First-principles data

In-Ga-O in the amorphous phase (In:Ga at. ratio 1:5), O atom (bonded to 1 In and 2 Ga; 3.61 Å from the defect) at an O vacancy (charge +2; the missing O was bonded to 1 In and 2 Ga; nearest metals Ga at 2.5 Å, In at 2.7 Å, In at 3.4 Å, Ga at 3.6 Å and Ga at 3.7 Å) by DFT (r2SCAN) (remark: such values missed their lab check; a learned potential made the glass; includes a lasting rearrangement of the glass) => ¹⁷O quadrupolar coupling constant C_Q 6.61 MHz, quadrupolar asymmetry parameter ηQ 0.51
a-InGaZnO4 model prepared by cooling at 3 K/ps, O atom (bonded to 2 In and 2 Zn; 3.15 Å from the defect) at an O vacancy (charge +2; the missing O was bonded to 1 In and 1 Ga; nearest metals In at 2.3 Å, Zn at 2.9 Å, Ga at 3.1 Å, In at 3.2 Å and In at 3.3 Å) by DFT (r2SCAN) (remark: such values missed their lab check; a learned potential made the glass; includes a lasting rearrangement of the glass) => ¹⁷O quadrupolar coupling constant C_Q -2.32 MHz, quadrupolar asymmetry parameter ηQ 0.32
amorphous In-Zn oxide (In:Zn = 2:1), O atom (bonded to 3 In and 1 Zn; 3.87 Å from the defect) at interstitial H (charge -1; as a hydroxyl; nearest metals In at 2.4 Å, In at 2.7 Å, In at 2.7 Å, In at 2.8 Å and Zn at 2.8 Å) by DFT (r2SCAN) (remark: such values missed their lab check; a learned potential made the glass; the structure isn't a minimum in HSE06; it may ionize in a larger cell; metals trap two of the electrons, and in HSE06 such forms are almost never as stable as charge +1; the sign means little, as η is near 1) => ¹⁷O quadrupolar coupling constant C_Q -0.81 MHz, quadrupolar asymmetry parameter ηQ 0.97
amorphous InGaZnO_x (In/Ga/Zn molar ratio 2/3/1), O atom (neighbours Ga at 1.86 Å (which has 4 O), Ga at 1.95 Å (5 O), In at 2.16 Å (4 O); 3.64 Å from the defect) at interstitial H (charge -1; as H on metal; nearest metals In at 1.7 Å, Zn at 2.7 Å, Zn at 2.9 Å, Ga at 3.3 Å and Ga at 3.8 Å) by HSE06 on r2SCAN geometries (remark: such values missed their lab check; a learned potential made the glass; usually not the lowest form at this charge; includes a lasting rearrangement of the glass) => ¹⁷O quadrupolar coupling constant C_Q 6.54 MHz, quadrupolar asymmetry parameter ηQ 0.38
amorphous In-Ga-Zn oxide (In:Ga:Zn = 10:1:1), O atom (bonded to 3 In; 2.96 Å from the defect) at an O vacancy holding one H (charge +1; as H on metal; the missing O was bonded to 4 In; nearest metals In at 2.1 Å, In at 2.1 Å, In at 2.5 Å, In at 2.9 Å and Zn at 3.7 Å) by LAK on r2SCAN geometries (remark: such values missed their lab check; a learned potential made the glass) => ¹⁷O quadrupolar coupling constant C_Q 4.36 MHz
amorphous In-Ga oxide (In:Ga = 1:2), O atom (bonded to 2 In and 1 Ga at 1.85 to 2.20 Å), defect-free, quenched sample 7 by HSE06 on r2SCAN geometries (remark: such values missed their lab check; a learned potential made the glass) => ¹⁷O quadrupolar coupling constant C_Q 4.87 MHz
amorphous In-Ga-Zn oxide (In:Ga:Zn = 1:3:6), O atom (bonded to 2 Ga and 2 Zn; 3.24 Å from the defect) at an O vacancy holding two H (charge +2; as one H on metal and a hydroxyl; the missing O was bonded to 4 Zn; nearest metals Zn at 1.8 Å, Zn at 2.1 Å, Zn at 2.7 Å, Zn at 2.9 Å and Ga at 3.5 Å) by DFT (r2SCAN) (remark: such values missed their lab check; a learned potential made the glass) => ¹⁷O quadrupolar coupling constant C_Q 3.37 MHz, quadrupolar asymmetry parameter ηQ 0.52
amorphous InGaZnO_x (In/Ga/Zn molar ratio 2/1/3), O atom (bonded to 2 Ga and 1 Zn; 3.74 Å from the defect) at an O vacancy holding one H (charge -1; as H on metal; the missing O was bonded to 1 In and 3 Zn; nearest metals In at 1.6 Å, Zn at 2.0 Å, Zn at 2.0 Å, Zn at 2.2 Å and Zn at 3.1 Å) by LAK on r2SCAN geometries (remark: such values missed their lab check; a learned potential made the glass; it may ionize in a larger cell; metals trap two of the electrons, and in HSE06 such forms are almost never as stable as charge +1) => ¹⁷O quadrupolar coupling constant C_Q 4.92 MHz
amorphous-phase In2O3, O atom (bonded to 4 In; 3.43 Å from the defect) at interstitial H (charge +1; as a hydroxyl; nearest metals In at 2.5 Å, In at 2.6 Å, In at 2.6 Å, In at 3.0 Å and In at 3.4 Å) by LAK on r2SCAN geometries (remark: such values missed their lab check; a learned potential made the glass) => ¹⁷O quadrupolar coupling constant C_Q 1.12 MHz
amorphous InGaZnO_x (In/Ga/Zn molar ratio 1/3/2), O atom (bonded to 1 In, 2 Ga and 1 Zn; 3.83 Å from the defect) at an O vacancy with one H 3.9 Å away (charge -1; as H on metal; the missing O was bonded to 1 Ga and 3 Zn; the metals nearest to the vacant site are Ga at 1.6 Å, Zn at 1.6 Å, Ga at 2.0 Å, Ga at 3.2 Å and Ga at 3.3 Å) by HSE06 on r2SCAN geometries (remark: such values missed their lab check; a learned potential made the glass; it may ionize in a larger cell; metals trap two of the electrons, and in HSE06 such forms are almost never as stable as charge +1) => ¹⁷O quadrupolar coupling constant C_Q 3.77 MHz
In-Ga-O in the amorphous phase (In:Ga at. ratio 3:1), O atom (bonded to 4 In; 2.99 Å from the defect) at an O vacancy (charge +2; the missing O was bonded to 4 In; nearest metals In at 2.2 Å, In at 2.4 Å, In at 2.7 Å, In at 2.7 Å and In at 3.3 Å) by LAK on r2SCAN geometries (remark: such values missed their lab check; a learned potential made the glass; includes a lasting rearrangement of the glass) => ¹⁷O quadrupolar coupling constant C_Q -3.50 MHz
amorphous InGaZnO_x (In/Ga/Zn molar ratio 1/2/1), O atom (bonded to 2 Ga and 1 Zn; 2.65 Å from the defect) at an O vacancy (charge +2; the missing O was bonded to 2 In, 1 Ga and 1 Zn; nearest metals In at 2.3 Å, In at 2.5 Å, Ga at 2.5 Å, Zn at 2.5 Å and In at 3.3 Å) by HSE06 on r2SCAN geometries (remark: such values missed their lab check; a learned potential made the glass) => ¹⁷O quadrupolar coupling constant C_Q 5.38 MHz
amorphous Ga-Zn oxide (Ga:Zn = 2:1), O atom (bonded to 2 Ga and 1 Zn at 1.83 to 2.02 Å), defect-free, quenched sample 6 by DFT (r2SCAN) (remark: such values missed their lab check; a learned potential made the glass) => ¹⁷O quadrupolar coupling constant C_Q 6.19 MHz, quadrupolar asymmetry parameter ηQ 0.41
amorphous Ga-Zn oxide (Ga:Zn = 1:5), O atom (bonded to 1 Ga and 3 Zn; 4.00 Å from the defect) at interstitial H (charge -1; as H on metal; nearest metals Zn at 1.7 Å, Zn at 1.7 Å, Zn at 2.2 Å, Zn at 2.8 Å and Zn at 3.4 Å) by LAK on r2SCAN geometries (remark: such values missed their lab check; a learned potential made the glass; usually not the lowest form at this charge) => ¹⁷O quadrupolar coupling constant C_Q 1.59 MHz
amorphous In-Ga-Zn oxide (In:Ga:Zn = 3:1:2), O atom (of a hydroxyl; neighbours Ga at 1.90 Å (which has 4 O), Zn at 2.20 Å (4 O), In at 2.34 Å (6 O); H at 0.979 Å; 0.98 Å from the defect) at two interstitial H from a split H2 (charge 0; as one H on metal and a hydroxyl; the metals nearest to either H are Zn at 1.6 Å, Zn at 1.9 Å, Ga at 2.3 Å, Zn at 2.5 Å and In at 2.7 Å) by HSE06 on r2SCAN geometries (remark: such values missed their lab check; a learned potential made the glass; includes a lasting rearrangement of the glass) => ¹⁷O quadrupolar coupling constant C_Q -5.76 MHz, quadrupolar asymmetry parameter ηQ 0.35
amorphous-phase Ga2O3, O atom (bonded to 4 Ga; 2.98 Å from the defect) at interstitial H (charge -1; as H on metal; nearest metals Ga at 1.5 Å, Ga at 2.6 Å, Ga at 2.6 Å, Ga at 2.7 Å and Ga at 3.4 Å) by DFT (r2SCAN) (remark: such values missed their lab check; a learned potential made the glass; usually not the lowest form at this charge) => ¹⁷O quadrupolar coupling constant C_Q -2.37 MHz, quadrupolar asymmetry parameter ηQ 0.19
In-Ga-O in the amorphous phase (In:Ga at. ratio 2:1), O atom (neighbours Ga at 2.07 Å (which has 6 O), In at 2.11 Å (6 O), In at 2.14 Å (6 O), In at 2.42 Å (7 O); 3.67 Å from the defect) at an O vacancy (charge +2; the missing O was bonded to 2 In and 2 Ga; nearest metals In at 1.8 Å, Ga at 2.1 Å, In at 2.2 Å, Ga at 2.6 Å and Ga at 3.4 Å) by DFT (r2SCAN) (remark: such values missed their lab check; a learned potential made the glass; includes a lasting rearrangement of the glass) => ¹⁷O quadrupolar coupling constant C_Q -1.87 MHz, quadrupolar asymmetry parameter ηQ 0.72
amorphous InGaZnO_x (In/Ga/Zn molar ratio 4/1/1), O atom (bonded to 3 In and 1 Zn; 2.88 Å from the defect) at interstitial H (charge +1; as a hydroxyl; nearest metals Zn at 2.5 Å, In at 2.6 Å, In at 2.6 Å, In at 3.3 Å and Zn at 3.4 Å) by LAK on r2SCAN geometries (remark: such values missed their lab check; a learned potential made the glass) => ¹⁷O quadrupolar coupling constant C_Q -1.46 MHz
amorphous In-Ga-Zn oxide (In:Ga:Zn = 3:1:1), O atom (bonded to 1 In and 2 Ga; 3.69 Å from the defect) at interstitial H (charge +1; as a hydroxyl; nearest metals Zn at 2.4 Å, Zn at 2.4 Å, In at 2.7 Å, In at 2.9 Å and Ga at 3.0 Å) by DFT (r2SCAN) (remark: such values missed their lab check; a learned potential made the glass) => ¹⁷O quadrupolar coupling constant C_Q 5.54 MHz, quadrupolar asymmetry parameter ηQ 0.56
amorphous In-Zn oxide (In:Zn = 5:1), O atom (bonded to 2 In and 2 Zn; 2.52 Å from the defect) at an O vacancy with one H 3.4 Å away (charge -1; as H on metal; the missing O was bonded to 3 In and 1 Zn; the metals nearest to the vacant site are In at 1.7 Å, In at 2.0 Å, In at 2.4 Å, In at 2.5 Å and Zn at 3.7 Å) by HSE06 on r2SCAN geometries (remark: such values missed their lab check; a learned potential made the glass; the structure isn't a minimum in HSE06; it may ionize in a larger cell; metals trap two of the electrons, and in HSE06 such forms are almost never as stable as charge +1) => ¹⁷O quadrupolar coupling constant C_Q -4.30 MHz
In-Zn-O in the amorphous phase (In:Zn at. ratio 1:1), O atom (bonded to 1 In and 3 Zn; 3.49 Å from the defect) at an O vacancy holding one H (charge -1; as H on metal; the missing O was bonded to 1 In and 2 Zn; nearest metals Zn at 1.7 Å, In at 1.9 Å, Zn at 2.0 Å, Zn at 3.1 Å and Zn at 3.4 Å) by DFT (r2SCAN) (remark: such values missed their lab check; a learned potential made the glass; it may ionize in a larger cell; metals trap two of the electrons, and in HSE06 such forms are almost never as stable as charge +1) => ¹⁷O quadrupolar coupling constant C_Q 3.23 MHz, quadrupolar asymmetry parameter ηQ 0.49
In-Ga-O in the amorphous phase (In:Ga at. ratio 1:1), O atom (bonded to 1 In and 2 Ga; 2.36 Å from the defect) at an O vacancy holding one H (charge +1; as H on metal; the missing O was bonded to 2 In and 2 Ga; nearest metals Ga at 1.6 Å, In at 2.2 Å, In at 2.3 Å, Ga at 2.6 Å and Ga at 3.6 Å) by HSE06 on r2SCAN geometries (remark: such values missed their lab check; a learned potential made the glass) => ¹⁷O quadrupolar coupling constant C_Q 5.63 MHz
In-Zn-O in the amorphous phase (In:Zn at. ratio 1:3), O atom (bonded to 1 In and 3 Zn; 2.78 Å from the defect) at an O vacancy (charge 0; the missing O was bonded to 1 In and 3 Zn; nearest metals Zn at 1.5 Å, Zn at 1.5 Å, In at 2.1 Å, Zn at 2.5 Å and Zn at 3.0 Å) by DFT (r2SCAN) (remark: such values missed their lab check; a learned potential made the glass; it may ionize in a larger cell) => ¹⁷O quadrupolar coupling constant C_Q -3.29 MHz, quadrupolar asymmetry parameter ηQ 0.45
amorphous InGaZnO_x (In/Ga/Zn molar ratio 3/2/1), O atom (bonded to 1 In and 2 Ga; 3.97 Å from the defect) at interstitial H (charge +1; as a hydroxyl; nearest metals Ga at 2.5 Å, In at 2.7 Å, Zn at 2.8 Å, Ga at 3.1 Å and In at 3.1 Å) by LAK on r2SCAN geometries (remark: such values missed their lab check; a learned potential made the glass; includes a lasting rearrangement of the glass) => ¹⁷O quadrupolar coupling constant C_Q 4.56 MHz